r²SCAN gives BaTcPF [P4/nmm] a density of 5.88 g/cm³, an energy above competing phases of 52 meV/atom, a cohesive energy of 5.24 eV/atom and a states at Fermi level of 0.55 per eV per atom.
r²SCAN gives intermetallic Rb3Ba [R-3m, #166] a density of 1.92 g/cm³, an energy above competing phases of 74 meV/atom, a cohesive energy of 1.00 eV/atom and a states at Fermi level of 1.12 per eV per atom.
r²SCAN predicts that CrMnSi2P4 [Pc, #7] has a density of 3.03 g/cm³, an energy above competing phases of 114 meV/atom, a cohesive energy of 3.97 eV/atom and a states at Fermi level of 0.14 per eV per atom.
r²SCAN predicts that KCaMoS3 [C2/m] has a density of 2.76 g/cm³ and a cohesive energy of 4.32 eV/atom.
r²SCAN predicts that Mg4ReN5 (magnesium rhenium nitride) [I-4, #82] has a density of 4.50 g/cm³, an energy above competing phases of -37 meV/atom and a cohesive energy of 4.64 eV/atom.
GGA-PBE predicts that B2 ScCd [Pm-3m, #221] has a density of 5.88 g/cm³, an energy above competing phases of -95 meV/atom, a cohesive energy of 2.73 eV/atom and a states at Fermi level of 1.06 per eV per atom.
r²SCAN gives CsAsO3 [C222_1, #20] a density of 4.06 g/cm³, an energy above competing phases of 18 meV/atom and a cohesive energy of 4.07 eV/atom.
r2SCAN+rVV10 predicts that KCuSe (potassium copper selenide) [P6_3/mmc, #194] has a density of 4.27 g/cm³ and a cohesive energy of 3.39 eV/atom.